HISS gives an N dangling bond (backed by three Ga) with S in place of the N near the interface of SiO2 on the polar faces of GaN (1.1 Å into the GaN from interface 2, the N face, (000-1), of GaN against SiO2) (remark: one site in one model; shallow levels aren't counted; the carrier is trapped on other atoms nearby) a stable charge state q at EF = EV (GaN) of 1 e and a stable defect charge state at EF = EC of GaN of 0.00 e.
TASK predicts that a two-Si-backed N dangling-bond trap near Si3N4 on polar-face GaN (5.3 Å from the Ga-face GaN (0001) interface (interface 1) into the amorphous Si3N4) (remark: one site in one model; shallow levels aren't counted) has a stable charge state q at EF = EV (GaN) of 1 e and a stable defect charge state at EF = EC of GaN of -1 e.
r2SCAN meta-GGA gives interstitial hydrogen close to the interface between Al2SiO5 and GaN(0001) (N-face (000-1) GaN against a-Al2SiO5, interface 2, 2.3 Å into the amorphous side, neighbours 2 O (charge +1) or 1 Al (charge -1)) (remark: one site in one model; shallow levels aren't counted) a stable charge state q at EF = EV (GaN) of 1 e and a stable defect charge state at EF = EC of GaN of -1 e.
HISS predicts that an N dangling bond (backed by three Ga) with added F near the interface of HfO2 on GaN(0001) (1.2 Å into the GaN from interface 2, the N face, (000-1), of GaN against HfO2) (remark: one site in one model; shallow levels aren't counted; a lower structure may be missing; the passivant also bonds to other atoms; the passivant doesn't stay bonded at the defect; the defect moves or rebonds away from this site; its depth differs with its charge) has a stable charge state q at EF = EV (GaN) of 0.00 e and a stable defect charge state at EF = EC of GaN of -2 e.
HSE06 hybrid DFT gives an N vacancy with added H near the interface of Al2O3 on GaN(0001) (1.5 Å into the GaN from interface 1, the Ga face, (0001), of GaN against Al2O3) (remark: one site in one model; shallow levels aren't counted; the passivant doesn't stay bonded at the defect; includes a wider rearrangement of the stack; its depth differs with its charge) a stable charge state q at EF = EV (GaN) of 4 e and a stable defect charge state at EF = EC of GaN of 0.00 e.